First-principles data

We ran r²SCAN with spin–orbit coupling on TiCr$_2$Mn$_3$ [P4/mmm, No. 123] and found that its spin magnetisation is 0.33 T.
We ran r²SCAN with spin–orbit coupling on Ti$_2$CrMn$_5$B$_2$ [P4/mbm, No. 127] and found that its spin magnetisation is 0.64 T.
We ran r²SCAN with spin–orbit coupling on FeNiRhZn [F$\bar{4}$3m, No. 216] and found that its spin magnetisation is 1.07 T.
When TiVRuSn [F$\bar{4}$3m, No. 216] is calculated with r²SCAN with spin–orbit coupling, the spin magnetisation is 0.55 T.
When Zr3Co6Ga2 [Im-3m] is calculated with r²SCAN with spin–orbit coupling, the spin magnetisation is 0.55 T.
When ScVZn$_4$ [F$\bar{4}$3m, No. 216] is calculated with r²SCAN with spin–orbit coupling, the spin magnetisation is 0.41 T.
When Co3Zn2 [R-3m] is calculated with r²SCAN with spin–orbit coupling, the spin magnetisation is 0.32 T.
When Co$_{28}$Ni [I$\bar{4}$3m, No. 217] is calculated with r²SCAN with spin–orbit coupling, the spin magnetisation is 1.91 T.
When GdCl$_3$ [Cmcm, No. 63] is calculated with r²SCAN with spin–orbit coupling, the spin magnetisation is 0.85 T. In the lab, GdCl3 (P63/m) shows a saturation magnetisation of 0.845 T (maximum (low-temperature limit) value).
We ran r²SCAN with spin–orbit coupling on Mn3Ni20P6 [Fm-3m] and found that its spin magnetisation is 0.52 T.
We ran r²SCAN with spin–orbit coupling on Rb$_2$TlVOF$_5$ [I4mm, No. 107] and found that its spin magnetisation is 0.06 T.
When V4Mn3Co [Pmmm] is calculated with r²SCAN with spin–orbit coupling, the spin magnetisation is 0.18 T.